Calculated properties

tetragonal NbNi14Zn (#123), neutral nickel vacancy (V_Ni) (site 2 of 5), relative to the pure elements, supercell of 32 atoms
functional: DFT-PBEsol
formation energy E_f: 1.36 eV

tetragonal Mg5GaSn (#123), neutral magnesium vacancy (V_Mg) (14-fold site), relative to the pure elements, supercell of 28 atoms
functional: DFT-PBEsol
formation energy E_f: 0.12 eV

rhombohedral Mg2RhBiO6 (#146), neutral interstitial magnesium (Mg_i), relative to the pure elements, supercell of 40 atoms
functional: DFT-HSE06
remark: doubtful: it includes the strain energy of another functional's geometry
formation energy E_f: -2.33 eV

Sr2PdCu3Sn4 (P-4m2), neutral Cu vacancy (4-fold site), 30-atom cell, from the pure elements
functional: BLYP
remark: doubtful: it includes the strain energy of another functional's geometry
formation energy E_f: 0.21 eV

triclinic Ba3MgAg3 (#2), neutral magnesium vacancy (V_Mg), relative to the pure elements, supercell of 28 atoms
functional: DFT-PBEsol
formation energy E_f: 0.81 eV

rhombohedral TiVO3 (#155), neutral antisite titanium on the vanadium sublattice (Ti_V), relative to the pure elements, supercell of 40 atoms
functional: DFT-r2SCAN
remark: not the ground state
formation energy E_f: -1.27 eV

monoclinic TiCo2NiSi2 (#11), neutral nickel vacancy (V_Ni), relative to the pure elements, supercell of 24 atoms
functional: DFT-r2SCAN
formation energy E_f: 1.57 eV

trigonal Ag5Pb2O6 (#162), neutral helium interstitial (He_i), relative to the pure elements, supercell of 39 atoms
functional: DFT-PBEsol
formation energy E_f: 0.90 eV